Within PBEsol (partly with r2SCAN force constants) + T-matrix and Boltzmann transport, the Mn interstitial (Mn$_{i}$) in 4H-SiC (4H host, 1×10²⁰ defects per cm³ in charge state +1, scattering by free electrons and holes omitted) (remark: the same calculation in r2SCAN missed its lab check on dopants that give free carriers; the defect's scattering is probably a little low) is found to have an in-plane (⊥ c) lattice thermal conductivity at 300 K of 221 W/(m·K) and a lattice thermal conductivity along the c axis at 300 K of 193 W/(m·K).
Within r2SCAN + T-matrix and Boltzmann transport, a substitutional Co atom (Co$_{C}$) in diamond (C) (+1 charge state, excluding phonon scattering by free carriers) (remark: this method missed its lab check on dopants that give free carriers) is found to have a lattice thermal conductivity (LTC) with 1 × 10^17 defects/cm^3 at T = 300 K of 2320 W/(m·K), a κ$_{lat}$(300 K) at a defect concentration of 1×10¹⁸ cm⁻³ of 2180 W/(m·K), a phonon thermal conductivity at 300 K and a defect density of 1 × 10¹⁹ cm⁻³ of 1590 W/(m·K) and a lattice thermal conductivity κ$_L$ (300 K, 1e20 defects/cm³) of 631 W/(m·K).
A Ge substitutional on Al (Ge$_{Al}$) in alpha-Al$_2$O$_3$ (defect charge -1, concentration 1e20 cm⁻³, carrier-phonon scattering not included) was studied in PBEsol (partly with r2SCAN force constants) + T-matrix and Boltzmann transport (remark: the same calculation in r2SCAN missed its lab check on dopants that give free carriers; the defect's scattering is probably a little low), where its in-plane (⊥ c) lattice thermal conductivity at 300 K equals 26.8 W/(m·K) and its lattice thermal conductivity along the c axis at 300 K equals 26.4 W/(m·K).
Ge on Ga's site in beta-Ga2O3 (space group C2/m) (tetrahedral Ga site, charge +1, no free-carrier scattering, averaged over directions) was studied in HSE06 (partly with r2SCAN force constants) + T-matrix and Boltzmann transport (remark: the same calculation in r2SCAN missed its lab check on dopants that give free carriers; the defect's scattering is probably a little low), where its lattice thermal conductivity (LTC) with 1 × 10^17 defects/cm^3 at T = 300 K equals 16.2 W/(m·K), its κ$_{lat}$(300 K) at a defect concentration of 1×10¹⁸ cm⁻³ equals 16.2 W/(m·K), its phonon thermal conductivity at 300 K and a defect density of 1 × 10¹⁹ cm⁻³ equals 16.2 W/(m·K), its lattice thermal conductivity κ$_L$ (300 K, 1e20 defects/cm³) equals 15.8 W/(m·K) and its lattice thermal conductivity at 300 K for a defect concentration of 1 × 10²¹ cm⁻³ equals 13.2 W/(m·K).
A H substitutional on O (H$_{O}$) in wurtzite BeO (space group P6$_3$mc) (charge state -1, off-site H (interstitial–vacancy-like), free-carrier scattering neglected, defect concentration 1×10²⁰ cm⁻³, directionally averaged) was studied in HSE06 (partly with r2SCAN force constants) + T-matrix and Boltzmann transport (remark: the same calculation in r2SCAN missed its lab check on dopants that give free carriers; the defect's scattering is probably a little low), where its lattice thermal conductivity at 300 K with defect scattering from force-constant changes only equals 162 W/(m·K).
Within r2SCAN + T-matrix and Boltzmann transport, a Sb substitutional on Si (Sb$_{Si}$) in zinc-blende Ge$_{0.5}$Si$_{0.5}$ (ordered structure, +1 charge state, defect concentration 1×10²⁰ cm⁻³, electron-phonon scattering neglected) (remark: this method missed its lab check on dopants that give free carriers; the real, disordered material conducts heat much less well) is found to have a κ$_L$ (300 K, defect mass perturbation only) of 57.1 W/(m·K) and a lattice thermal conductivity at 300 K with defect scattering from force-constant changes only of 103 W/(m·K).
A Mg substitutional on In (Mg$_{In}$) in InAs (defect charge -1, concentration 1e20 cm⁻³, carrier-phonon scattering not included) was studied in r2SCAN + T-matrix and Boltzmann transport (remark: this method missed its lab check on dopants that give free carriers; the defect's scattering is probably a little low; the change in the bonds probably reaches beyond the atoms calculated; the host's gap nearly or wholly closes in this functional), where its lattice thermal conductivity κ$_L$ at 300 K for a boundary mean free path of 20 nm equals 2.90 W/(m·K), its lattice thermal conductivity κ$_L$ at 300 K for a boundary mean free path of 100 nm equals 5.99 W/(m·K) and its lattice thermal conductivity κ$_L$ at 300 K for a boundary mean free path of 1000 nm equals 11.7 W/(m·K).
An Ir substitutional on Al (Ir$_{Al}$) in AlN (defect charge +2, concentration 1e20 cm⁻³, carrier-phonon scattering not included) was studied in HSE06 (partly with r2SCAN force constants) + T-matrix and Boltzmann transport (remark: the same calculation in r2SCAN missed its lab check on dopants that give free carriers; the defect's scattering is probably a little low; from a small supercell, whose images affect the defect strongly), where its in-plane (⊥ c) lattice thermal conductivity at 300 K equals 96.5 W/(m·K) and its lattice thermal conductivity along the c axis at 300 K equals 99.7 W/(m·K).
Within PBEsol (partly with r2SCAN force constants) + T-matrix and Boltzmann transport, La on Zn's site in ZnInGaO4 (space group R3m) (ordered model, charge +1, no free-carrier scattering, 1e20 defects/cm³) (remark: the same calculation in r2SCAN missed its lab check on dopants that give free carriers; the defect's scattering is probably a little low; the real, disordered material conducts heat much less well) is found to have an in-plane (⊥ c) lattice thermal conductivity at 300 K of 15.4 W/(m·K) and a lattice thermal conductivity along the c axis at 300 K of 11.3 W/(m·K).
A F substitutional on O (F$_{O}$) in ZnO (charge state +1, free-carrier scattering neglected, directionally averaged) was studied in HSE06 (partly with r2SCAN force constants) + T-matrix and Boltzmann transport (remark: the same calculation in r2SCAN missed its lab check on dopants that give free carriers; the defect's scattering is probably a little low), where its lattice thermal conductivity (LTC) with 1 × 10^17 defects/cm^3 at T = 300 K equals 54.1 W/(m·K), its κ$_{lat}$(300 K) at a defect concentration of 1×10¹⁸ cm⁻³ equals 54.0 W/(m·K), its phonon thermal conductivity at 300 K and a defect density of 1 × 10¹⁹ cm⁻³ equals 52.8 W/(m·K), its lattice thermal conductivity κ$_L$ (300 K, 1e20 defects/cm³) equals 44.7 W/(m·K) and its lattice thermal conductivity at 300 K for a defect concentration of 1 × 10²¹ cm⁻³ equals 25.7 W/(m·K).
Within PBEsol (partly with r2SCAN force constants) + T-matrix and Boltzmann transport, a substitutional B atom (B$_{Ge}$) in Ge (defect charge -1, concentration 1e20 cm⁻³, carrier-phonon scattering not included) (remark: the same calculation in r2SCAN missed its lab check on dopants that give free carriers; from a small supercell, whose images affect the defect strongly; the host's gap nearly or wholly closes in this functional) is found to have a lattice thermal conductivity κ$_L$ at 300 K for a boundary mean free path of 20 nm of 6.10 W/(m·K), a lattice thermal conductivity κ$_L$ at 300 K for a boundary mean free path of 100 nm of 12.1 W/(m·K) and a lattice thermal conductivity κ$_L$ at 300 K for a boundary mean free path of 1000 nm of 22.5 W/(m·K).
Within r2SCAN + T-matrix and Boltzmann transport, Sb on P's site in zinc-blende GaP (space group F-43m) (neutral, 1e20 defects/cm³) (remark: this method missed its lab check) is found to have a κ$_L$ (300 K, defect mass perturbation only) of 45.4 W/(m·K) and a lattice thermal conductivity at 300 K with defect scattering from force-constant changes only of 84.7 W/(m·K).
Within r2SCAN + T-matrix and Boltzmann transport, W on B's site in zinc-blende BP (space group F-43m) (charge -1, no free-carrier scattering, 1e20 defects/cm³) (remark: this method missed its lab check on dopants that give free carriers) is found to have a κ$_L$ (300 K, defect mass perturbation only) of 123 W/(m·K) and a lattice thermal conductivity at 300 K with defect scattering from force-constant changes only of 228 W/(m·K).
A Co substitutional on In (Co$_{In}$) in InP (1 × 10^20 defects per cm^3, each with charge -1 and 3 unpaired electrons, no phonon scattering by free carriers) was studied in PBEsol (partly with r2SCAN force constants) + T-matrix and Boltzmann transport (remark: the same calculation in r2SCAN missed its lab check on dopants that give free carriers; the defect's scattering is probably a little low; leaves out scattering by the defect's spin or reorientation), where its lattice thermal conductivity at 300 K with defect scattering from force-constant changes only equals 33.3 W/(m·K).
Within PBEsol (partly with r2SCAN force constants) + T-matrix and Boltzmann transport, an Au substitutional on Ga (Au$_{Ga}$) in GaN (orientation-averaged, defect charge +1, spin moment 3 μ$_B$, concentration 1·10²⁰ cm⁻³, neglecting scattering by free electrons and holes) (remark: the same calculation in r2SCAN missed its lab check on dopants that give free carriers; the defect's scattering is probably a little low; leaves out scattering by the defect's spin or reorientation; from a small supercell, whose images affect the defect strongly) is found to have a lattice thermal conductivity κ$_L$ at 300 K for a boundary mean free path of 20 nm of 15.9 W/(m·K), a lattice thermal conductivity κ$_L$ at 300 K for a boundary mean free path of 100 nm of 33.2 W/(m·K) and a lattice thermal conductivity κ$_L$ at 300 K for a boundary mean free path of 1000 nm of 53.9 W/(m·K).
The H interstitial (H$_{i}$) in AlAs (defect charge +1, concentration 1e20 cm⁻³, carrier-phonon scattering not included) was studied in HSE06 (partly with r2SCAN force constants) + T-matrix and Boltzmann transport (remark: the same calculation in r2SCAN missed its lab check on dopants that give free carriers; the defect's scattering is probably a little low; rough, as an atom is too loosely held to be harmonic), where its lattice thermal conductivity κ$_L$ at 300 K with the defect modeled as a massless force-constant perturbation equals 34.5 W/(m·K).
Within r2SCAN + T-matrix and Boltzmann transport, the Ti interstitial (Ti$_{i}$) in Si (1 × 10^20 defects per cm^3, each with charge +1 and 3 unpaired electrons, no phonon scattering by free carriers) (remark: this method missed its lab check on dopants that give free carriers; leaves out scattering by the defect's spin or reorientation) is found to have a lattice thermal conductivity κ$_L$ at 300 K with the defect modeled as a massless force-constant perturbation of 115 W/(m·K).
A Nb substitutional on In (Nb$_{In}$) in bixbyite In$_2$O$_3$ (space group Ia$\bar{3}$) (In site with C2 symmetry, charge state +2, free-carrier scattering neglected) was studied in r2SCAN + T-matrix and Boltzmann transport (remark: this method missed its lab check on dopants that give free carriers; the defect's scattering is probably a little low), where its lattice thermal conductivity (LTC) with 1 × 10^17 defects/cm^3 at T = 300 K equals 13.4 W/(m·K), its κ$_{lat}$(300 K) at a defect concentration of 1×10¹⁸ cm⁻³ equals 13.4 W/(m·K), its phonon thermal conductivity at 300 K and a defect density of 1 × 10¹⁹ cm⁻³ equals 13.3 W/(m·K), its lattice thermal conductivity κ$_L$ (300 K, 1e20 defects/cm³) equals 12.3 W/(m·K) and its lattice thermal conductivity at 300 K for a defect concentration of 1 × 10²¹ cm⁻³ equals 8.78 W/(m·K).
Cl on O's site in MgO (space group Fm-3m) (charge +1, no free-carrier scattering, 1e20 defects/cm³) was studied in r2SCAN + T-matrix and Boltzmann transport (remark: this method missed its lab check on dopants that give free carriers; the defect's scattering is probably a little low), where its lattice thermal conductivity at 300 K with defect scattering from force-constant changes only equals 43.9 W/(m·K).